Task: estimate the HSE06 result for Cs2MgZnAg2S4 (C222).
Answer: calculated electronic band gap 3.26 eV

Task: estimate the HSE06 result for La₃RhAu (Cmcm, #63).
Answer: calculated electronic band gap 0.00 eV

Task: estimate the r2SCAN result for substitutional As on the Si site in ZrPdSi (Pnma, #62) (1/8 substitution).
Answer: cell parameter a 6.638 Å, unit-cell parameter b 3.916 Å, length of lattice vector c 7.622 Å, average distance from the dopant site to its 9 nearest neighbors 2.716 Å and change in cell volume per atom 0.604 %

Q: What does SevenNet-0 (machine-learned potential) give for RhPt₂Ge₄ (C2/m, #12)?
A: The modulus of rigidity (Hill average) is 24.90 GPa, the Hill-averaged Young's modulus is 69.62 GPa, the Poisson's ratio (Voigt–Reuss–Hill average) is 0.398, the longitudinal sound velocity vl (polycrystalline) is 3.669 km/s, the S-wave velocity of the polycrystalline material is 1.510 km/s and the Debye temperature from elastic constants is 197.8 K.

Task: estimate the HSE06 result for a neutral Cs vacancy in CsVSe₃ (C222₁, #20) (periodic cell with 40 atoms).
Answer: calculated energy of the lowest unoccupied state relative to the highest occupied state 0.000 eV

Q: What does MACE-MPA-0 (machine-learned potential) give for Sc2AlN3 (C2/m)?
A: The volume per atom is 10.5 A^3/atom.

Q: What does WC give for a (100)-oriented CoPt₂Cu₄ surface (Immm, #71) (thickness t = 6.7 Å) (remark: doubtful: it includes the strain energy of another functional's geometry)?
A: The surface energy is 2.29 J m⁻².

Q: What does PET-OMAD-S (machine-learned potential) give for the (100) surface of CaPtAuAl2 (P4/nmm) (6.4 Å film)?
A: The surface energy is 1.07 J m⁻².

Task: estimate the LDA result for a 2D slab of PdN₂O₆.
Answer: ionization potential (IP) 7.23 eV

Q: What does HSE06 give for Pb4Sn2S5Se (Pm)?
A: The calculated largest Eg near the Fermi energy is 0.358 eV and the calculated energy of the lowest unoccupied state relative to the highest occupied state is 0.358 eV.

Task: estimate the HSE06 result for a neutral Sr vacancy in Sr₂CaPd₃Sb₄ (P4̄m2, #115) (periodic cell with 30 atoms).
Answer: density of states within about 0.4 eV of the Fermi energy 0.349 states/eV per atom

Task: estimate the PET-MAD-S 1.6 (machine-learned potential) result for a (100)-oriented ScZr₂Zn₅ surface (I4/mmm, #139) (thickness t = 11.1 Å).
Answer: surface energy 1.56 J m⁻²

Task: estimate the r2SCAN result for a neutral Cd antisite on the Mg site in MgCdZn₂O₄ (P2/m, #10) (32-atom cell, μi = μi(pure element)).
Answer: formation enthalpy 3.33 eV

Task: estimate the PBEsol+DMFT result for Ta4W3Mo4 (C2/m).
Answer: maximum long-time d-shell magnetic moment in the paramagnetic phase 0.095 μB, highest instantaneous on-site magnetic moment of the d electrons 1.732 μB and quasiparticle mass enhancement factor m*/mb 1.029

Task: estimate the HSE06 result for a (110)-oriented Mg₄GaSn₅ surface (P4/mmm, #123) (thickness t = 4.7 Å).
Answer: calculated electronic band gap 0.00 eV

Q: What does PBEsol give for a (110) film of VFeGa (about 10 Å thick, with Zn for the outermost Ga) (remark: doubtful)?
A: The largest local spin magnetic moment μ_spin is 0.302 μB.

Q: What does PBEsol+SOC give for substitutional P on the O site (6-fold site) in Na₄NpO₅ (I4/m, #87) (1/20 substitution) (remark: doubtful: the moment doesn't fit the electron count, so bands are partly filled on this k-mesh)?
A: The calculated largest Eg near the Fermi energy is 0.317 eV and the calculated energy of the lowest unoccupied state relative to the highest occupied state is 0.049 eV.

Task: estimate the HSE12s result for a (101̄0)-oriented Ca₂RhAl₃ surface (P6₃/mmc, #194) (thickness t = 9.6 Å).
Answer: work function φ 2.93 eV

Q: What does BEEF-vdW give for a (112̄0)-cut slab of MgCd₂HgTe₄ (approximately 9 Å thick, with Se on the outermost Te sites)?
A: The EA is 4.55 eV.

Task: estimate the HISS result for a (100)-oriented Mg₂Zn₃Se₅ surface (I4̄m2, #119) (thickness t = 4.1 Å).
Answer: ionization potential (IP) 7.02 eV

Q: What does r2SCAN give for substitutional Mo on the Pt site in orthorhombic platinum silicide (1/16 substitution)?
A: The substitution energy is 0.69 eV.

Q: What does PBEsol give for a (010)-oriented TlCNS surface (Pbcm, #57) (thickness t = 16.7 Å)?
A: The surface energy is 0.15 J m⁻².

Task: estimate the HSE06+D3(BJ) result for a 2D slab of titanium monofluoride (R3̄m, #166) (layer number N = 1).
Answer: calculated electronic band gap 0.00 eV

Task: estimate the mBEEF result for YInAl2N4 (I-4).
Answer: calculated largest Eg near the Fermi energy 2.391 eV and calculated energy of the lowest unoccupied state relative to the highest occupied state 2.391 eV